Calculated properties

1. aqueous GaCl2(H2O)-NH2 + HF reaction (Ga–N cleavage, GaN cluster model), with 3 extra explicit water molecules and 1 M etchant, route where the new group first attaches to the metal: ωB97M-V/SMD//B3LYP-D4 (remark: this method missed its lab check; the change with temperature is unreliable; the metal has fewer neighbors than in many solids, so may react far more easily than its film; the metal may hold too few waters; ωB97M-V's barriers on metals are below measured ones) Gibbs free energy barrier at 80 °C (largest rise from the reactants or any preceding minimum) 49.2 kJ/mol, log10 of the pseudo-first-order Eyring rate constant per bond in s⁻¹ at 80 °C and 1 mol/L etchant 5.6
2. cleavage of the Ge–Ge bond in the Ge cluster model GeH2(GeH3)-GeH3 by aqueous OH⁻, direct mechanism with no adduct intermediate, 2 additional explicit waters, etchant concentration 1 mol/L: ωB97M-V/SMD//B3LYP-D4 (remark: this method missed its lab check; the change with temperature is unreliable; ωB97M-V's barriers for Ge and SiGe are far above those from measured etch rates) Gibbs free energy barrier at 80 °C (largest rise from the reactants or any preceding minimum) 105.0 kJ/mol, log10 of the pseudo-first-order Eyring rate constant per bond in s⁻¹ at 80 °C and 1 mol/L etchant -2.7
3. reaction of the SiGe model cluster GeH(SiH3)2-SiH3 with OH⁻ and N(CH3)4⁺ in water that breaks the Ge–Si bond, 3 additional explicit water molecules, 1 M preassociated etchant, direct pathway without adduct formation: ωB97M-V/SMD//B3LYP-D4 (remark: this method missed its lab check; the change with temperature is unreliable; ωB97M-V's barriers for Ge and SiGe are far above those from measured etch rates) Gibbs free energy barrier at 80 °C (largest rise from the reactants or any preceding minimum) 129.6 kJ/mol, log₁₀(k_TST/s⁻¹) per bond (80 °C, [preassociated etchant] = 1 M) -6.3
4. the aqueous cleavage of the Zr-O bond of Zr(OH)3-OZr(OH)3 (a cluster model of ZrO2) by HF, 4 further explicit waters, etchant at 1 mol/L, a path on which the metal first binds the new group: ωB97M-V/SMD//B3LYP-D4 (remark: this method missed its lab check; the change with temperature is unreliable; the metal has fewer neighbors than in many solids, so may react far more easily than its film; the metal may hold too few waters; ωB97M-V's barriers on metals are below measured ones; forms with a further bridge, which can be much lower, were left out) Gibbs free energy barrier at 80 °C (largest rise from the reactants or any preceding minimum) 57.2 kJ/mol, log10 of the pseudo-first-order Eyring rate constant per bond in s⁻¹ at 80 °C and 1 mol/L etchant 4.4
5. wet-etch step in which aqueous F⁻ with NH4⁺ cleaves the Si-Si bond of SiH2(OH)-SiH3 (cluster model of Si), 3 extra explicit H2O, [preassociated etchant] = 1 M, associative mechanism: ωB97M-V/SMD//B3LYP-D4 (remark: this method missed its lab check; the change with temperature is unreliable) Gibbs free energy barrier at 80 °C (largest rise from the reactants or any preceding minimum) 65.3 kJ/mol, log₁₀(k_TST/s⁻¹) per bond (80 °C, [preassociated etchant] = 1 M) 3.2
6. oxidation of the germanium model compound Ge(GeH3)2(OH)–GeH3 at its Ge–Ge bond by the ClO⁻ anion in water, one-step oxidation, [etchant] = 1 M, 3 extra explicit H2O: ωB97M-V/SMD//B3LYP-D4 (remark: this method missed its lab check; the change with temperature is unreliable; only the oxidant's O transfer was searched, and its Cl transfer may be much faster; ωB97M-V's barriers for Ge and SiGe are far above those from measured etch rates) Gibbs free energy barrier at 80 °C (largest rise from the reactants or any preceding minimum) 101.3 kJ/mol, log10 of the pseudo-first-order Eyring rate constant per bond in s⁻¹ at 80 °C and 1 mol/L etchant -2.1
7. H3O⁺-mediated Ga–O bond hydrolysis in GaF2(H2O)–OGa(OH)2(H2O) (Ga2O3 cluster model) in aqueous solution, 1 M etchant, +3 explicit H2O, hydrolytic cleavage: ωB97M-V/SMD//B3LYP-D4 (remark: this method missed its lab check; the change with temperature is unreliable; the metal has fewer neighbors than in many solids, so may react far more easily than its film; the metal may hold too few waters; ωB97M-V's barriers on metals are below measured ones; forms with a further bridge, which can be much lower, were left out) Gibbs free energy barrier at 80 °C (largest rise from the reactants or any preceding minimum) 49.8 kJ/mol, log10 of the pseudo-first-order Eyring rate constant per bond in s⁻¹ at 80 °C and 1 mol/L etchant 5.5, Gibbs free energy barrier at 160 °C (largest rise from the reactants or any preceding minimum) 52.3 kJ/mol, log10 of the pseudo-first-order Eyring rate constant per bond in s⁻¹ at 160 °C and 1 mol/L etchant 6.6
8. the aqueous cleavage of the Si-O bond of Si(OH)3-OAl(OH)2(H2O) (a cluster model of a silicate of Al) by water (helped by H3PO4), 3 further explicit waters, etchant at 1 mol/L, associative path: ωB97M-V/SMD//B3LYP-D4 (remark: this method missed its lab check; the change with temperature is unreliable; the metal has fewer neighbors than in many solids, so may react far more easily than its film; the metal may hold too few waters; forms with a further bridge, which can be much lower, were left out) Gibbs free energy barrier at 80 °C (largest rise from the reactants or any preceding minimum) 84.7 kJ/mol, log10 of the pseudo-first-order Eyring rate constant per bond in s⁻¹ at 80 °C and 1 mol/L etchant 0.3, log10 of the pseudo-first-order Eyring rate constant per bond in s⁻¹ at 160 °C and 1 mol/L etchant 2.2
9. Si–Si bond scission by OH⁻ in water for the silicon model cluster Si(SiH3)(OH)2–SiH3, 2 additional explicit water molecules, 1 M etchant, associative mechanism: ωB97M-V/SMD//B3LYP-D4 (remark: this method missed its lab check; the change with temperature is unreliable) Gibbs free energy barrier at 80 °C (largest rise from the reactants or any preceding minimum) 45.2 kJ/mol, log10 of the pseudo-first-order Eyring rate constant per bond in s⁻¹ at 80 °C and 1 mol/L etchant 6.2
10. the aqueous cleavage of the Si-O bond of Si(CH3)(OH)2-OSiH3 (a cluster model of a low-k organosilicate) by water, 2 further explicit waters, in pure water, associative path: ωB97M-V/SMD//B3LYP-D4 (remark: this method missed its lab check; the change with temperature is unreliable) Gibbs free energy barrier at 80 °C (largest rise from the reactants or any preceding minimum) 127.9 kJ/mol, log10 of the pseudo-first-order Eyring rate constant per bond in s⁻¹ at 80 °C in pure water -6.0, Gibbs free energy barrier at 160 °C (largest rise from the reactants or any preceding minimum) 144.4 kJ/mol, log10 of the pseudo-first-order Eyring rate constant per bond in s⁻¹ at 160 °C in pure water -4.5
11. the aqueous cleavage of the Si-O bond of Si(OH)3-OAs(OH)2 (a cluster model of arsenic-doped oxide) by water (helped by NH3), 3 further explicit waters, etchant at 1 mol/L, associative path: ωB97M-V/SMD//B3LYP-D4 (remark: this method missed its lab check; the change with temperature is unreliable) Gibbs free energy barrier at 80 °C (largest rise from the reactants or any preceding minimum) 76.6 kJ/mol, log10 of the pseudo-first-order Eyring rate constant per bond in s⁻¹ at 80 °C and 1 mol/L etchant 1.5
12. Si-O bond cleavage in Si(OH)3-OH by HF2⁻ in aqueous solution, 4 additional explicit water molecules, 1 M etchant, associative mechanism: ωB97M-V/SMD//B3LYP-D4 (remark: this method missed its lab check; the change with temperature is unreliable) Gibbs free energy barrier at 80 °C (largest rise from the reactants or any preceding minimum) 59.7 kJ/mol, log10 of the pseudo-first-order Eyring rate constant per bond in s⁻¹ at 80 °C and 1 mol/L etchant 4.0